According to DFT-PBEsol, substitutional Hf on the W site at the 1/2⟨111⟩ edge dislocation in tungsten [Im-3m, No. 229] (b = 1/2⟨111⟩, ξ ∥ ⟨112⟩, (110) glide plane, defect repeated periodically every 7.7 Å along the line) has a distance between Hf and its closest neighboring atom at the core of 2.78 angstrom, a Loewdin partial charge of the hafnium atom at the dislocation core of -0.01 e, a lowest-energy site to core center distance of 1.7 angstrom and an excess Voronoi volume of its most stable site in the clean dislocation core of 16.7 %.